Calculated properties

According to PBEsol + Boltzmann transport with a constant mean free path, tetragonal LaRuSi (space group P4/nmm) (r2SCAN lattice parameters and atomic positions) (remark: not checked against measurements) has an orbital MR (B ⊥ I, Bλ = 100 T nm, three-axis average) of 0.62 %, an orbital MR (B ⊥ I, Bλ = 1000 T nm, three-axis average) of 25 %, an orbital contribution to the longitudinal magnetoresistance at Bλ = 100 T nm, averaged over x, y and z of 0.40 % and an orbital contribution to the longitudinal magnetoresistance at Bλ = 1000 T nm, averaged over x, y and z of 13 %.

According to HSE06 on r²SCAN geometries, an O atom (bonded to 1 In, 1 Ga and 1 Zn; 3.22 Å from the defect) at an O vacancy (charge +2; the missing O was bonded to 2 In, 1 Ga and 1 Zn; nearest metals In at 2.3 Å, In at 2.3 Å, Zn at 2.5 Å, Ga at 2.9 Å and In at 3.3 Å) in In-Ga-Zn oxide (amorphous, 5:1:3 metal atomic ratio) (remark: such values missed their lab check; a learned potential made the glass; the structure isn't a minimum in HSE06; includes a lasting rearrangement of the glass) has a ¹⁷O NMR quadrupolar coupling parameter C_Q of 5.72 MHz.

According to rev-vdW-DF2, a bilayer of WSSe (Se-W-S from the bottom) on WSe2 sliding from AbA BcB to AbA CaC stacking (stacking listed bottom to top, anions in uppercase, layers strained to a common in-plane lattice constant) (remark: not checked against measurements; sensitive to the choice of valence shells) has an interlayer binding energy for AbA CaC stacking of 22.21 meV/Å², a sliding energy barrier from AbA CaC stacking of 15.49 meV per unit cell, an area-normalised barrier to interlayer sliding from AbA CaC stacking of 1.678 meV/Å², a sliding barrier (out of AbA BcB stacking) of 15.24 meV per unit cell and a maximum interlayer shear traction on sliding away from AbA CaC stacking of 450 MPa.

According to ωB97X-D3(BJ), the reactant complex of the gas-phase protolysis Al(CH3)3 + CH3CH(CH3)OH → Al(CH3CH(CH3)O)(CH3)2 + CH4 (singlet) has a d(H–C) for the bond formed by the reaction of 2.94 Å and a Mayer bond order (MBO) of the H–C bond created during the reaction of 0.00.

At the ωB97M-V//ωB97X-D3(BJ) level, gaseous CH (name: methylidyne) shows a C 2p character of the vertically ionized orbital of 98 % and a root-mean-square (RMS) radius of the orbital from which the electron is removed in vertical ionization of 1.1 Å.

According to HSE06-D3(BJ)//r²SCAN+rVV10, the reaction Cl* + H* → HCl(g) (recombinative desorption) at an adatom and the nearest rest atom (N-H and Ga-Cl) on 2×2-reconstructed GaN(0001) with N adatoms and H termination outside the reaction site (1.05 nm² supercell) (remark: not checked against measurements) has a ΔE_rxn (separated products) of 4.67 eV.

According to r²SCAN ΔSCF on r²SCAN+rVV10 geometries, a surface O atom (bonded to 4 Ga; 2.9 Å below the surface's top heavy atom; one of 4 alike) of fluorinated β-Ga2O3(010), with 2.9 terminal F and 8.7 bridging F per nm² (remark: its lab check passed, but had no case like this; the surface is metastable, as it has a lower form) has an O 1s binding energy (referenced to the vacuum level, calibrated to one measured line) of 538.16 eV, a XPS chemical shift of O 1s from the substrate component of 0.29 eV, an O 1s BE shift from the substrate line (initial-state part only) of 0.41 eV and an O 1s XPS shift due to final-state effects, measured from the substrate's own peak of -0.12 eV.

At the r²SCAN+rVV10 level, a Cl atom (bonded to Zn of the surface) of reacted AlMe2Cl (split into C2H6Al (on O) and Cl (on Zn)) on hydroxylated wz-ZnO(0001) (5.6 μ-OH nm⁻²) (adsorbed at an areal density of 0.92/nm²) (remark: the slab has an unscreened polarization field; other products may be lower) shows a r(Cl_ads–Zn_surf) of 2.37 Å and a height z (z = 0 at the top heavy atom of the adsorbate-free surface) of 0.6 Å.